According to PBEsol on r2SCAN geometries, Cr migration by the vacancy mechanism in Nb2N [P-31m] (on Nb's site, paired with a vacancy of Nb) has a magnetic moment of Cr (at the transition state) of 0 μB.
According to PBEsol on r2SCAN geometries, chromium hopping between interstitial positions in Ni3Si [Pm-3m] has a magnetic moment of Cr (at the transition state) of 0.62 μB.